DFT results

triclinic BaPd(IO3)4 (#1)
functional: DFT-r2SCAN
effective hole mass at 21 degrees from the direction perpendicular to the a–c plane: 6.5 mₑ
m* of holes at 6° from the normal to (001): 29 mₑ
valence-band hole effective mass at an angle of 6° to a: 35 mₑ

BiMg2ScO6 (R3)
functional: DFT-r2SCAN
effective mass of holes in the a–b plane: 5.3 mₑ
c-axis hole mass m_h,c: 3.5 mₑ